DFT results

| Formula | Theory | Remark | Reaction energy E_rxn, non-interacting separate adsorbates [eV] |
|---|---|---|---|
| dissociation of adsorbed Ti(C2H4)(CH3)Cl2 into adsorbed Ti(CH3)Cl2 and C2H4 on the Al-terminated Al3Ti(110) surface | optB88-vdW//rev-vdW-DF2 | this method puts whole depositions too far uphill | 0.46 |
| c-[CCHCHCHCHCH]* + O* → c-[CCCHCHCHCH]* + OH* on Ir(211) | rev-vdW-DF2 | not checked against measurements | 0.32 |